DFT results

Crystal; Symmetry; Case; Theory; Result
monoclinic Zr6Hf2SiCN4; C2, no. 5; -; PET-MAD-S 1.6 (machine-learned potential); "GH 114.0 GPa; Young's modulus (Voigt–Reuss–Hill average) 280.4 GPa; frequency of the highest optical mode at Γ in the computed cell 641.1 cm-1; ΔE_mix vs. Imm2 HfZr3CN2 and Imm2 HfZr3SiN2 -4.195 meV/atom; Poisson's ratio (Voigt–Reuss–Hill average) 0.230; polycrystalline P-wave velocity 6.441 km/s"
In4NP3; -; (11-20) film, about 10 Å thick; PBEsol; "lattice parameter a 6.930 Å; cell length b 13.14 Å; mean nearest-neighbour distance 2.366 Å; thickness between the outermost atoms 8.822 Å"